Simulation summary

formula, symmetry, functional, result
barium calcium vanadium fluoride (BaCaVF6), P-31c, r2SCAN+U, mean Bader atomic volume of barium 26.6 Å³; mean Bader atomic volume of calcium 11.7 Å³; mean Bader atomic volume of vanadium 10.5 Å³; mean Bader atomic volume of fluorine 17.4 Å³
strontium platinum tin arsenide (Sr2Pt4SnAs3), P-4m2, r2SCAN, mean Bader atomic volume of strontium 18.0 Å³; mean Bader atomic volume of platinum 23.7 Å³; mean Bader atomic volume of tin 19.7 Å³; mean Bader atomic volume of arsenic 19.0 Å³
La2NiPt3In2 intermetallic, P3m1, r2SCAN, mean Bader atomic volume of lanthanum 21.4 Å³; mean Bader atomic volume of nickel 16.5 Å³; mean Bader atomic volume of platinum 25.0 Å³; mean Bader atomic volume of indium 20.0 Å³
Rb7Au5H2, Immm, r2SCAN, mean Bader atomic volume of rubidium 29.7 Å³; mean Bader atomic volume of gold 46.2 Å³; mean Bader atomic volume of hydrogen 10.5 Å³
Y2Ti4Si3N3, C2/c, r2SCAN, mean Bader atomic volume of yttrium 14.2 Å³; mean Bader atomic volume of titanium 9.5 Å³; mean Bader atomic volume of silicon 21.1 Å³; mean Bader atomic volume of nitrogen 12.2 Å³
samarium nickel phosphide (SmNi2P2), I4/mmm, r2SCAN, mean Bader atomic volume of samarium 16.4 Å³; mean Bader atomic volume of nickel 11.4 Å³; mean Bader atomic volume of phosphorus 16.3 Å³
La4RhAg3, P4/mmm, r2SCAN, mean Bader atomic volume of lanthanum 23.8 Å³; mean Bader atomic volume of rhodium 27.1 Å³; mean Bader atomic volume of silver 29.6 Å³
Sr4O3F2, C2/m, r2SCAN, mean Bader atomic volume of strontium 17.7 Å³; mean Bader atomic volume of oxygen 19.4 Å³; mean Bader atomic volume of fluorine 17.5 Å³
potassium cerium actinium selenide (K4Ce3AcSe8), R-3m, r2SCAN+rVV10, mean Bader atomic volume of potassium 21.8 Å³; mean Bader atomic volume of cerium 21.7 Å³; mean Bader atomic volume of actinium 25.6 Å³; mean Bader atomic volume of selenium 41.4 Å³
LaPdAgAu, R3m, r2SCAN, mean Bader atomic volume of lanthanum 21.7 Å³; mean Bader atomic volume of palladium 22.2 Å³; mean Bader atomic volume of silver 20.0 Å³; mean Bader atomic volume of gold 25.4 Å³
BaMg3Ir, Pm-3m, r2SCAN, mean Bader atomic volume of barium 32.3 Å³; mean Bader atomic volume of magnesium 11.4 Å³; mean Bader atomic volume of iridium 68.5 Å³
Ba5LaPd4 intermetallic, C2/m, r2SCAN, mean Bader atomic volume of barium 41.6 Å³; mean Bader atomic volume of lanthanum 24.7 Å³; mean Bader atomic volume of palladium 38.7 Å³
calcium nickel platinum phosphide (Ca2NiPtP2), Pmc21, r2SCAN, mean Bader atomic volume of calcium 13.2 Å³; mean Bader atomic volume of nickel 16.6 Å³; mean Bader atomic volume of platinum 25.0 Å³; mean Bader atomic volume of phosphorus 22.0 Å³
La2SnO2, I4/mmm, r2SCAN, mean Bader atomic volume of lanthanum 21.6 Å³; mean Bader atomic volume of tin 49.1 Å³; mean Bader atomic volume of oxygen 13.7 Å³
Ba2Ta2S7, C2/m, r2SCAN+rVV10, mean Bader atomic volume of barium 29.4 Å³; mean Bader atomic volume of tantalum 14.9 Å³; mean Bader atomic volume of sulfur 36.7 Å³
Sc4GaN3, P63/mmc, r2SCAN, mean Bader atomic volume of scandium 9.6 Å³; mean Bader atomic volume of gallium 27.0 Å³; mean Bader atomic volume of nitrogen 14.3 Å³
Y7Cu3 intermetallic, P63mc, r2SCAN, mean Bader atomic volume of yttrium 23.5 Å³; mean Bader atomic volume of copper 33.7 Å³
CaAg3O(PO4)3, P21/m, r2SCAN, mean Bader atomic volume of silver 14.1 Å³; mean Bader atomic volume of calcium 12.4 Å³; mean Bader atomic volume of phosphorus 2.9 Å³; mean Bader atomic volume of oxygen 14.8 Å³
CaSb6S8I4, P-1, r2SCAN+rVV10, mean Bader atomic volume of calcium 13.8 Å³; mean Bader atomic volume of antimony 22.8 Å³; mean Bader atomic volume of sulfur 28.8 Å³; mean Bader atomic volume of iodine 44.9 Å³
sodium strontium cerium telluride (Na2SrCeTe4), P2/m, r2SCAN+rVV10, mean Bader atomic volume of sodium 10.4 Å³; mean Bader atomic volume of strontium 20.0 Å³; mean Bader atomic volume of cerium 21.6 Å³; mean Bader atomic volume of tellurium 51.3 Å³
K2Cr2O7, C2/c, r2SCAN, mean Bader atomic volume of potassium 19.5 Å³; mean Bader atomic volume of chromium 7.3 Å³; mean Bader atomic volume of oxygen 17.7 Å³
ZnIBr2, P1, r2SCAN+rVV10, mean Bader atomic volume of zinc 13.8 Å³; mean Bader atomic volume of iodine 44.4 Å³; mean Bader atomic volume of bromine 36.4 Å³
LaMg5Ga3 intermetallic, Cmcm, r2SCAN, mean Bader atomic volume of lanthanum 27.7 Å³; mean Bader atomic volume of magnesium 7.9 Å³; mean Bader atomic volume of gallium 45.3 Å³
Na3Ba2YbBiSb2, Amm2, r2SCAN+rVV10, mean Bader atomic volume of sodium 10.6 Å³; mean Bader atomic volume of barium 31.6 Å³; mean Bader atomic volume of ytterbium 22.7 Å³; mean Bader atomic volume of bismuth 64.3 Å³; mean Bader atomic volume of antimony 56.3 Å³
CaFe2O4-type BaHo2O4, -, r2SCAN, mean Bader atomic volume of barium 22.1 Å³; mean Bader atomic volume of holmium 13.2 Å³; mean Bader atomic volume of oxygen 14.7 Å³
lanthanum manganese copper nitride (La2MnCuN), P4/mmm, r2SCAN, mean Bader atomic volume of lanthanum 23.1 Å³; mean Bader atomic volume of manganese 18.4 Å³; mean Bader atomic volume of copper 26.1 Å³; mean Bader atomic volume of nitrogen 12.9 Å³
lanthanum zirconium nickel phosphide (LaZrNi2P2), P-3m1, r2SCAN, mean Bader atomic volume of lanthanum 21.1 Å³; mean Bader atomic volume of zirconium 13.4 Å³; mean Bader atomic volume of nickel 14.2 Å³; mean Bader atomic volume of phosphorus 19.2 Å³
GdV2O4, C2, r2SCAN+U, mean Bader atomic volume of gadolinium 13.7 Å³; mean Bader atomic volume of vanadium 9.1 Å³; mean Bader atomic volume of oxygen 12.2 Å³
hafnium tantalum copper germanide (HfTaCu2Ge4), P4mm, r2SCAN, mean Bader atomic volume of hafnium 13.8 Å³; mean Bader atomic volume of tantalum 15.0 Å³; mean Bader atomic volume of copper 12.3 Å³; mean Bader atomic volume of germanium 17.8 Å³
La4PdC, C2/c, r2SCAN, mean Bader atomic volume of lanthanum 29.9 Å³; mean Bader atomic volume of palladium 35.5 Å³; mean Bader atomic volume of carbon 18.6 Å³
Sc2Zn2Ga, P4/mbm, r2SCAN, mean Bader atomic volume of scandium 12.5 Å³; mean Bader atomic volume of zinc 21.0 Å³; mean Bader atomic volume of gallium 23.9 Å³
calcium lanthanum arsenide (CaLa3As4), Pm-3m, r2SCAN+rVV10, mean Bader atomic volume of calcium 14.6 Å³; mean Bader atomic volume of lanthanum 22.9 Å³; mean Bader atomic volume of arsenic 36.9 Å³